* HgBF4 (space group C2): r2SCAN calculated density 5.24 g/cm3, cohesive energy Ec 4.20 eV atom⁻¹
* RbTlH₂ (space group Cmcm, no. 63): r2SCAN calculated density 4.97 g/cm3, energy relative to competing phases 49 meV/atom, cohesive energy Ec 1.96 eV atom⁻¹
* Cs₄Co₃I₁₂ (space group P2₁/c, no. 14): r²SCAN+rVV10 calculated density 5.15 g/cm3, cohesive energy Ec 2.72 eV atom⁻¹
* Li₄Mn₅O₉ (space group P1, no. 1): r2SCAN calculated density 4.50 g/cm3, energy relative to competing phases 33 meV/atom, cohesive energy Ec 4.80 eV atom⁻¹, N(EF) 0.07 per eV per atom
* ilmenite CoMnO₃: r²SCAN+U calculated density 5.55 g/cm3, energy relative to competing phases -26 meV/atom
* Se₆BrCl₂ (space group Cm, no. 8): r²SCAN+rVV10 calculated density 4.35 g/cm3, energy relative to competing phases 43 meV/atom, cohesive energy Ec 2.39 eV atom⁻¹
* AgHgF₇ (space group Imma, no. 74): PBE calculated density 4.19 g/cm3, energy relative to competing phases -19 meV/atom, cohesive energy Ec 2.16 eV atom⁻¹
* YAc₃Te₆ (space group P2₁/m, no. 11): r²SCAN+rVV10 calculated density 7.15 g/cm3, energy relative to competing phases 12 meV/atom, cohesive energy Ec 4.94 eV atom⁻¹
* Cr₂Se₂Cl (space group Pnma, no. 62): r2SCAN calculated density 4.74 g/cm3, energy relative to competing phases 23 meV/atom, cohesive energy Ec 3.64 eV atom⁻¹, N(EF) 0.10 per eV per atom
* TiZn (space group P4/mmm, no. 123): r2SCAN calculated density 6.13 g/cm3, cohesive energy Ec 3.34 eV atom⁻¹, N(EF) 0.48 per eV per atom
* K₄LaPtSi₃ (space group Pmmn, no. 59): r2SCAN calculated density 2.71 g/cm3, energy relative to competing phases 71 meV/atom, cohesive energy Ec 3.45 eV atom⁻¹, N(EF) 0.46 per eV per atom
* Li₂GeTeO₆ (space group R3, no. 146): PBE calculated density 5.26 g/cm3, cohesive energy Ec 4.30 eV atom⁻¹
* Ga₄B₉N₉S₄ (space group P3m1, no. 156): r²SCAN+rVV10 calculated density 3.01 g/cm3
* MnFe₂B₃ (space group P2₁/c, no. 14): r2SCAN calculated density 6.69 g/cm3, energy relative to competing phases 23 meV/atom, cohesive energy Ec 5.51 eV atom⁻¹, N(EF) 0.48 per eV per atom
* BaNi₂P₄ (space group Immm, no. 71): r2SCAN calculated density 5.12 g/cm3, energy relative to competing phases -30 meV/atom, cohesive energy Ec 4.32 eV atom⁻¹, N(EF) 0.271 per eV per atom
* FeOsTe₄ (space group P2/m, no. 10): r2SCAN calculated density 9.39 g/cm3, energy relative to competing phases 23 meV/atom, cohesive energy Ec 3.74 eV atom⁻¹
* ordered BaAs₀.₅P₂.₅ (space group Cm, no. 8): r2SCAN calculated density 4.15 g/cm3, energy relative to competing phases 44 meV/atom, cohesive energy Ec 3.77 eV atom⁻¹, N(EF) 0.01 per eV per atom
* CsAgMnO₃ (space group Pbcm, no. 57): r²SCAN+U calculated density 5.57 g/cm3, energy relative to competing phases 22 meV/atom
* ScFe2Co3 (space group P6/mmm): r2SCAN calculated density 6.89 g/cm3, energy relative to competing phases 99 meV/atom, cohesive energy Ec 4.74 eV atom⁻¹, N(EF) 0.49 per eV per atom
* Al₂Se₃ (space group Cc, no. 9): r²SCAN+rVV10 calculated density 3.89 g/cm3, energy relative to competing phases 5 meV/atom, cohesive energy Ec 4.11 eV atom⁻¹; vs measured: density 3.91 g/cm³ (monoclinic); Al2Se3 (phase not stated): cohesive energy 3.93 eV per atom (heats of formation)
* MnTa₂O₆ (space group P4₂/mnm, no. 136): r²SCAN+rVV10 calculated density 8.12 g/cm3, cohesive energy Ec 7.07 eV atom⁻¹; vs measured: MnTa2O6 (manganotantalite, Pbcn): density 8.003 g/cm³ (given as specific gravity)
* Rb₅IO₆ (space group Cm, no. 8): r2SCAN calculated density 4.59 g/cm3, energy relative to competing phases -81 meV/atom, cohesive energy Ec 3.13 eV atom⁻¹
* CoNi3Al2 (space group P-3m1): r2SCAN calculated density 7.08 g/cm3, energy relative to competing phases 57 meV/atom, cohesive energy Ec 4.74 eV atom⁻¹, N(EF) 0.46 per eV per atom
* Sr₂CuAlO₄ (space group P4/mmm, no. 123): r2SCAN calculated density 5.03 g/cm3, energy relative to competing phases 40 meV/atom, cohesive energy Ec 5.47 eV atom⁻¹